cyclo-CH(SiCl3)CHCHCHCH_ads at the Si/Ti-terminated Ti5Si3(0001) surface was studied in r²SCAN+rVV10//rev-vdW-DF2 (remark: the same calculation in rev-vdW-DF2 missed its lab check on binding energies; run without spin, with rev-vdW-DF2's change with spin added; the program warned about an electronic state), where its ΔG of adsorption at 200 °C and a pressure of 10 Pa, harmonic adsorbate model equals -0.95 eV, its ΔG of adsorption at 300 °C and a pressure of 10 Pa, harmonic adsorbate model equals -0.65 eV and its ΔG of adsorption at 400 °C and a pressure of 10 Pa, harmonic adsorbate model equals -0.35 eV.

MgZnO2 in space group Pmc2₁ doped to 2.6×10²¹ cm⁻³ with Sn on the Mg sublattice (12.5% of sites) (ordered alloy supercell, periodic charge-neutral doping, pristine r2SCAN lattice constants) was studied in DFT (r2SCAN) (remark: not checked against measurements; the host is distorted throughout the cell), where its average relative change in lattice parameter for an unconstrained cell equals 0.866 %, its lattice strain along a if the cell were freed equals 0.302 %, its strain along the b axis on full cell relaxation equals 0.412 %, its (c − c₀)/c₀ expected on cell optimisation equals 1.883 %, its ratio of linear lattice strain to dopant concentration, ε/N equals 3.27 Å3 and its computed band gap change due to dopant-induced lattice strain alone equals -0.103 eV.

Within optB88-vdW//rev-vdW-DF2, CCCC(C)O on Al/Cu-terminated θ-CuAl2(101) (remark: the same calculation in rev-vdW-DF2 missed its lab check) is found to have a formation energy referenced to gas-phase CH4, H2O and H2 of 8.77 eV.

Within hybrid DFT (HSE06), V_O with added N near the a-HfO2/a-SiO2 interface (within non-crystalline HfO2, 0.3 Å from interface no. 1) (remark: one site in one model) is found to have a total spin magnetic moment (q = -1) of 0.00 μB, a distance from the N atom to its nearest bonded neighbor, Si, in the -1 charge state of 1.671 Å and a partial charge of the nitrogen atom from intrinsic atomic orbitals, charge state -1 of -1.06 e.